Calculated properties

* In3GaAl2PN5 in Cm: r²SCAN density of states within about 0.4 eV of the Fermi level 0.047 states/eV per atom
* Cr2Rh3 in #139, strained +6.75% in shear between [110] and [001]: LDA density of states within about 0.2 eV of the Fermi level 1.028 states/eV per atom
* Be3Zn3S4Te2 in #156, biaxially strained by +0.75% in the (0001) plane: PBEsol energy relative to the unstrained cell 0.965 meV/atom, mean in-plane stress, positive in tension 1.166 GPa
* Cs2NaZnF6 in Fm-3m, +0.5% biaxial strain in the (111) plane: PET-OMAD-S (machine-learned potential) energy relative to the unstrained cell 0.161 meV/atom, mean in-plane stress, positive in tension 0.340 GPa
* Ti2MoS4Se2 in #8: rev-vdW-DF2 volume 19.0 Å³ per atom
* Na2SrSe2 in #164, biaxially strained by +2% in the (11-20) plane: PBEsol+D3(BJ) calculated smallest direct gap 2.324 eV
* YPdAl5 in #123: v2-sregTM density of states within about 0.2 eV of the Fermi level 0.311 states/eV per atom
* B2Al5As4P3 in R3m: r²SCAN hole mass (harmonic mean over directions) 0.353 m_e
* V3Co4Ge2Si2 in Immm: r²SCAN energy of formation -0.29 eV per atom
* ScGaWO6 in P-31c: rSCAN (remark: doubtful) hole mass (harmonic mean over directions) 2.645 m_e
* SrMgCdSi2 in P42/mmc: HSE06 calculated band gap 0.00 eV
* niobium monoselenide in #194, at the lattice parameters of NbS: HSE06 density of states within about 0.2 eV of the Fermi level 0.475 states/eV per atom, mean Fermi velocity 7.121 10⁵ m/s
* Bi2CF2 in #164: vdW-DF-cx shear modulus (Hill average) 32.31 GPa, Young's modulus (Hill average) 84.79 GPa, elastic constant C11 138.0 GPa, elastic constant C12 80.52 GPa, elastic constant C13 53.95 GPa, elastic constant C33 75.25 GPa
* Y6In3O2 in #139, biaxially strained by +1.6% in the (001) plane: MACE-MPA-0 (machine-learned potential) volume 25.3 Å³ per atom
* Zr3S2Se2Te2 in #164, +2% equibiaxial strain in (0001), other strain components zero: r2SCAN+D3(BJ) mean distance to the nearest neighbour 2.696 Å, shortest distance from S to its first shell of neighbours 2.570 Å, longest distance from S to its first shell of neighbours 2.570 Å
* Mn2FeRh2CoAl2 in #115: PBEsol net moment 0.88 μB per atom